Calculated properties

* MgCdZnO3 in P3m1: HSE06@PBE theoretical min. direct gap 2.724 eV
* Cu2InAlO4 in P-3m1: r²SCANh theoretical min. direct gap 2.671 eV